Calculated properties

At the PBEsol level, Sc2TaNbO8 in P2 (remark: doubtful: it includes the strain energy of another functional's geometry) shows an energy relative to the composition-weighted average of ScTaO4 and ScNbO4 in their P2/c forms of -0.001 meV atom⁻¹.